At the HSE06 on r2SCAN geometries level, a Ga atom (neighbours O at 1.84, 1.88 and 1.89 Å; H at 1.59 Å; nearest metal Ga at 2.88 Å; 1.59 Å from the defect) at an O vacancy holding one H (charge -1; as H on metal; the missing O was bonded to 2 In and 1 Ga; nearest metals Ga at 1.9 Å, In at 2.2 Å, In at 2.5 Å, In at 3.5 Å and In at 3.7 Å) in amorphous phase of In-Ga-Zn-O with 3:1:1 cation stoichiometry (remark: such values missed their lab check; a learned potential made the glass; it may ionize in a larger cell; metals trap two of the electrons, and in HSE06 such forms are almost never as stable as charge +1) shows a ⁷¹Ga QCC (C_Q) of 17.2 MHz and an asymmetry parameter of the nuclear quadrupole interaction of 0.77.
At the B2GP-PLYP-D3(BJ)//ωB97X-D3(BJ) level, the gas-phase dissociative ionization e⁻ + ReO2Cl → ReO2⁺ + Cl + 2 e⁻ (remark: not checked against measurements; a ground state's spin is unsure) shows a thermochemical onset at 0 K of 13.90 eV.
At the RPBE ΔSCF on r2SCAN+rVV10 geometries level, a C atom (bonded to 2 H, N and C; one of 4 alike) of gaseous tetrakis(ethylmethylamido)zirconium (Zr(NEtMe)4) (free molecule) (remark: its lab check passed, but lacked some of these elements) shows a C 1s BE (vs. E_vac, one-point calibration to experiment) of 290.70 eV and a XPS chemical shift of C 1s vs. C bonded to 4 H in CH₄(g) of -0.14 eV.
According to TASK, near-interfacial H_i defect in an a-Al₂O₃/a-In₃GaZn₂O₈ stack (site in a-Al₂O₃ at 0.2 Å from interface no. 2, bound to 1 O in the +1 state and to 1 Ga in the -1 state) (remark: one site in one model; one charge is only metastable; the same calculation in HSE06 missed its lab check) has a (+1/-1) charge transition level above the VBM of amorphous In₃GaZn₂O₈ of 2.87 eV.
At the rev-vdW-DF2//r2SCAN+rVV10 level, the reaction MoCl5 → MoCl4* + Cl* on Ta (110), bare (in-plane cell area 1.23 nm²) (remark: not checked against measurements; the path is probably at a poor site) shows an energy of the adsorbed products relative to the separated reactants of -7.64 eV.
At the r2SCAN+rVV10 level, anatase TiO2 with 2 Sc for Ti and 2 interstitial Li in 8 formula units (lowest arrangement found, stress-free, space group P-1) (remark: not checked against measurements) shows a lattice constant along the shortest axis of 3.882 Å, an intermediate lattice parameter of 3.909 Å, a max(a, b, c) of 9.493 Å, a V per formula unit of 36.01 Å³ and a largest atomic shift from an ideal position of 0.31 Å.
According to PBEsol, the hop of a host Cu atom into an adjacent Cu vacancy in Cu₃Al (Pmmn, orthorhombic) (2.57 Å hop from Cu 2b to Cu 4e, jump vector (0, -0.25, 0.5) in fractional coordinates, a < b) (remark: not checked against measurements) has an activation barrier for the jump of 0.65 eV and a reverse barrier height Eb(reverse) of 0.69 eV.
According to ωB97M-V/SMD//B3LYP-D4, the first transition state in the aqueous cleavage of the Si-O bond of Si(OH)3-OSi(OH)3 (a cluster model of SiO2) by water (helped by H3PO4) (3 further explicit waters, etchant at 1 mol/L, associative path; at this point: Si-O forms) has a Si-O WBO (bond to leaving group) of 0.70, an intrinsic atomic orbital (IAO) charge on the Si center of 1.91 e, an intrinsic atomic orbital (IAO) charge of the departing oxygen of -1.02 e and a Wiberg bond index of the forming Si–O bond of 0.22.
At the r2SCAN+rVV10 level, the reaction OH* + MeSO3H → O3SMe* + H2O (surface group's replacement) on hydroxylated bixbyite Y₂O₃(111) with 3.1 bridging OH/nm² (in-plane supercell area 1.94 nm²) (remark: the saddle covers only a later part of the step; the saddle may be that of another motion) shows a transition-state Bader charge of the reacting H atom of 0.65 e.
According to HSEsol, Ge on Hf's site in HfSiO4 (I41/amd) (in its lowest form at each charge) (remark: not checked against measurements) has a (+/0) defect level above the top of the valence band of 0.46 eV, a dε(+1/0)/dP, referenced to the VBM of -7 meV/GPa and a linear pressure coefficient of E_CBM − ε(+1/0) of 29 meV/GPa.
At the scalar-relativistic Hartree-Fock level, an isolated neutral S–Hf atom pair (lowest-energy state found, with respect to the isolated atoms) (remark: not checked against measurements; lacks spin-orbit coupling, which matters here) shows a pair potential V(r) at r = 1.5 Å of 13.52 eV, a pair potential V(r) at r = 1.6 Å of 7.089 eV, a pair potential V(r) at r = 1.8 Å of -0.173 eV and a pair potential V(r) at r = 2 Å of -3.021 eV.
According to DD-PBE0 on r2SCAN+rVV10 geometries, perovskite SrTiO3 with 4 Ca for Sr in 8 formula units (one quasi-random cell, (110) film clamped to the lattice of SrRuO3, space group P1) (remark: not checked against measurements; functionals give different space groups; for one orientation of the dopants) has a calculated VBM–CBM gap of 3.61 eV.
According to LAK on r2SCAN geometries, an In atom (bonded to 6 O; 3.96 Å from the defect) at an O vacancy holding one H (charge +1; as H on metal; the missing O was bonded to 3 In; nearest metals In at 1.9 Å, In at 2.2 Å, In at 2.8 Å, In at 3.3 Å and In at 3.6 Å) in amorphous phase of In-Ga-Zn-O with 10:1:1 cation stoichiometry (remark: such values missed their lab check, which had only other elements; a learned potential made the glass) has a ¹¹⁵In nuclear quadrupole coupling constant (C_Q) of 162 MHz.
At the r2SCAN+rVV10 level, a surface Cu atom (bonded to 9 Cu, and to O of the adsorbate; 0.1 Å above the adsorbate-free surface's top heavy atom; one of 4 alike) beside intact adsorbed O2 on bare (111)-oriented copper surface (adsorbate coverage of 1.14 per nm²) shows a shortest Cu–Cu bond length of 2.54 Å, a longest Cu–Cu bond length of 2.60 Å and a Cu–O(ads) bond length of 2.07 Å.
According to LAK + Landauer transport, the asymmetric 27.8° grain boundary (2 -8 7)/(-10 4 1) (Σ13) in CsCl-type RuAl (remark: the same calculation in r2SCAN missed its lab check on pure metals' clean boundaries; a lower structure may exist; a form of nearly equal energy has another resistance) has a resistance-area product of 1.53 fΩ m², a mean reflection coefficient for electrons arriving from the (2 8̄ 7) grain of 67.9 %, a mean reflection coefficient for electrons arriving from the (1̄0 4 1) grain of 66.5 % and a specific Landauer conductance (per unit area) of 0.4392 ×10¹⁵ S/m².
According to DLPNO-CCSD(T)/CBS//B3LYP-D4 plus ωB97M-V/SMD solvation, the aqueous cleavage of the Si-Si bond of SiH2(OH)-SiH2F (a cluster model of silicon) by OH⁻ (3 further explicit waters, etchant at 1 mol/L, associative path) (remark: this method missed its lab check) has a Gibbs free energy of the reactant complex relative to the separated reactants at 25 °C of -14.9 kJ mol⁻¹, an activation free energy ΔG‡ from the isolated reactants to TS1 at 25 °C (H transfer with formation of the Si-O bond) of 35.8 kJ mol⁻¹, a Gibbs free energy of the first intermediate (adduct) relative to the separated reactants at 25 °C of -4.4 kJ mol⁻¹, a ΔG‡ of TS2 (Si–Si scission, 25 °C) measured from the separated reactants of 20.3 kJ mol⁻¹, a G_rel of intermediate 2 after bond scission and attachment of a new group to the center (25 °C, reference: separated reactants) of -8.2 kJ mol⁻¹ and a G_rel of the 3rd TS (H transfer, T = 25 °C, zero at separated reactants) of -4.0 kJ mol⁻¹.
According to r2SCAN-D4//ωB97X-D3(BJ), gaseous AlHFCl (name: chlorofluorohydridoaluminium) (remark: not checked against measurements) has an adiabatic electron affinity (AEA) of 0.88 eV and a first VDE of the corresponding monoanion of 1.91 eV.
At the HSE06 (relaxed in HSE06) + transition-state theory with r2SCAN prefactors level, H at an interstitial site in amorphous Ga-Zn oxide (Ga:Zn = 5:1 at. ratio) (S3 (174-atom structural model)) (remark: a learned potential made the glass; the activation energy is too high, to judge by measurements) shows an activation energy of the defect diffusion coefficient, charge +1, 100–400 °C of 1.42 eV and a log D0 (base 10, D0 in cm²/s) from the Arrhenius relation D = D0 exp(-Ea/kT), q = +1, 100 to 400 °C of -0.8.
At the r2SCAN level, an added fluorine atom in amorphous Ta₂N (averaged over cells, excluding ZPE) (remark: not checked against measurements; a cell of the glass isn't fully settled; a most stable site has a host atom moved to another place, and a lower one may have been missed; for H in metallic glasses such barriers are mostly above the measured ones; a learned potential made the glass) shows a diffusion activation energy of 2.81 eV.
At the transition-state theory on HSE06-D3(BJ)//r2SCAN+rVV10 level, the reaction O-H* + HfCp2Me2 → O-Hf(C5H5)2Me* + CH4 (HfCp2Me2 = bis(cyclopentadienyl)dimethylhafnium) at a full inhibitor layer of acetylacetone (enol) (bound by Hacac + OH* → C5H7O2* + H2O; 3.3 per nm²), less one molecule per cell, on amorphous HfO2 with 6.7 OH per nm² (1.19 nm² cell, gas at 10 Pa) (remark: not checked against measurements; a higher saddle may lie on the way; a spectator ligand has slipped on or left its metal; an unconfirmed saddle; one patch of a glass that a learned potential made; the separated products may be too high; with estimated vibrations) shows a log10(net TOF / s⁻¹) at 150 °C, without competing reactions of -23.5, a log10(net TOF / s⁻¹) at 250 °C, without competing reactions of -19.5 and a log10(net TOF / s⁻¹) at 350 °C, without competing reactions of -16.8.
At the ωB97M-V//ωB97X-D3(BJ) level, H-atom loss on electron ionization of gaseous GaH(AsH₃) (products: Ga(AsH₃)⁺ + H + 2 e⁻) (remark: not checked against measurements) shows a thermochemical onset at 0 K of 8.19 eV.
According to HSE06, Sc on Si's site in 4H-SiC (P63mc) (in its lowest form at each charge) (remark: not checked against measurements) has a lowest principal value of the elastic dipole tensor for q = -1, EF = E_VBM (positive = expansive) of 13.3 eV, a middle eigenvalue of the elastic dipole tensor, charge state -1, EF at the valence band maximum (positive for lattice expansion) of 14.8 eV and a P_max(q = -1, EF = E_VBM), largest eigenvalue of the elastic dipole tensor (positive = expansion) of 14.8 eV.
According to r2SCAN + spin-orbit coupling + Boltzmann transport with a constant mean free path, SrPt₂As₂ (P4/nmm, tetragonal) (r2SCAN-relaxed structure) (remark: the same calculation in r2SCAN missed its lab check; so anisotropic that a polycrystal's value can lie far from the mean) has a Hall carrier concentration nH at 295 K (from the magnitude of the mean RH) of 4.69 ×10²² cm⁻³ and a Hall mobility μH at 295 K per nanometer of mean free path of 0.754 cm²/Vs.
At the RPBE//rev-vdW-DF2 level, ligand loss from Ir(acac)(CH₃C(O)CC(CH₃)O)* to give Ir(acac)* and CH₃C(O)CC(CH₃)O* on Ir(111) (acac: acetylacetonate) (remark: this method puts whole depositions too far uphill) shows a surface reaction energy ΔE, each adsorbate in its own cell of -0.28 eV.
According to ωB97M-V//PBE0-D3(BJ), the gas-phase reaction GaH3(NMe3) → GaH3 + NMe3 (remark: this method missed its lab check) has a BDE at 298 K of 104.6 kJ mol⁻¹, a ΔGr at 298 K and 1 bar of 60 kJ mol⁻¹, a ΔGr at 500 K and 1 bar of 30 kJ mol⁻¹ and a ΔGr at 700 K and 1 bar of 1 kJ mol⁻¹.
At the HSE06 level, Sc2Ir (Fd-3m) (r2SCAN structure) shows a vF (Fermi-surface average) of 1.43 ×10⁵ m/s.
According to ωB97M-V//ωB97X-D3(BJ), the electron-induced loss of a singly charged iodine cation from gas-phase SiHFI₂ leaving neutral SiHFI and 2 free electrons (remark: not checked against measurements) has a thermochemical onset at 0 K of 13.46 eV.
At the r2SCAN+rVV10 level, the reaction Ru(tmm)(CO)3 → Ru(tmm)(CO)2* + CO (Ru(tmm)(CO)3 = tricarbonyl(trimethylenemethane)ruthenium) at a full inhibitor layer of bis(dimethylamino)dimethylsilane (bound by SiMe2(NMe2)2 + H* → SiC4H12N* + C2H7N; 2.0 per nm²), less one molecule per cell, on amorphous TiO₂ with 4.1×10¹⁴ OH/cm² (in-plane cell area 1.46 nm²) (remark: not checked against measurements; one patch of a glass that a learned potential made) shows a TS energy relative to separated reactants of 0.98 eV, an activation barrier relative to the adsorbed state of 1.77 eV, a ΔETS, inhibited minus uninhibited surface, each at its best site of 0.00 eV, an energy of the adsorbed products relative to the separated reactants of 0.67 eV and an overall reaction energy, separated reactants to separated products of 0.68 eV.
At the r2SCAN level, zinc-blende AlN co-doped with 8.33% Ca on the cation sublattice and 8.33% O on the anion sublattice (zero pressure, one Al₄₄Ca₄N₄₄O₄ SQS) (remark: not checked against measurements) shows a total energy difference with respect to the wurtzite phase of 47.1 meV per formula unit.
According to r2SCAN+rVV10, Hf(OMe)4 adsorbed on amorphous SiO2 with 4.1 F per nm² (coverage 0.69 per nm², reacted: split into HfC3H9O3 (on O) and CH3O (on Si), 1 Hf-O bond opened) (remark: not checked against measurements; one small patch, and a learned potential made the glass; counts from the monomer, though the vapour can be largely dimers; the surface is metastable, as it has a lower form; other products may be lower) has a ΔE_ads, reactive, from the gas phase (exothermic < 0) of -1.58 eV.
According to ωB97M-V/SMD//B3LYP-D4 with no outer waters, the aqueous [Ge(OH)₄] complex (tetrahedral shape, 2S + 1 = 1) has an IAO-derived charge on the germanium atom of 1.80 e, an average IAO charge per hydroxide ligand of -0.45 e and a q_IAO(most positive H) of 0.421 e.
At the PBE0-D3(BJ)//ωB97X-D3(BJ) level, gaseous C2H5F (name: fluoroethane) shows a vertical ionization energy of 12.06 eV and an adiabatic ionization energy of 11.26 eV.